First-principles data

According to LDA, InGa2PAs2 [P3m1] has an elastic constant C44 of 34.85 GPa, a Poisson's ratio (Hill average) of 0.267, a Vickers hardness (empirical estimate) of 5.900 GPa, a longitudinal speed of sound in a polycrystal of 4.875 km/s, a transverse speed of sound in a polycrystal of 2.748 km/s and an elastic Debye temperature of 318.8 K.
At the PET-OMAD-S (machine-learned potential) level, tantalum molybdenum nitride (TaMoN) [P3m1] shows an elastic constant C44 of 104.7 GPa, a Poisson's ratio (Hill average) of 0.335, a longitudinal speed of sound in a polycrystal of 5.671 km/s, a transverse speed of sound in a polycrystal of 2.823 km/s and an elastic Debye temperature of 405.9 K.
At the LDA level, B2NP [P-6m2] (remark: doubtful) shows an elastic constant C44 of 10.66 GPa and a Poisson's ratio (Hill average) of 0.289.
At the MACE-MPA-0 (machine-learned potential) level, tungsten palladium germanide (WPdGe) [P-62m] shows an elastic constant C44 of 113.2 GPa, a Poisson's ratio (Hill average) of 0.381, a longitudinal speed of sound in a polycrystal of 5.058 km/s, a transverse speed of sound in a polycrystal of 2.214 km/s and an elastic Debye temperature of 302.0 K.